First-principles data

MgCN₂, film with its surfaces parallel to the (112̄0) planes, about 8 Å thick, with Cd for the outermost Mg; DFT-PBEsol; theoretical band gap: 2.7 eV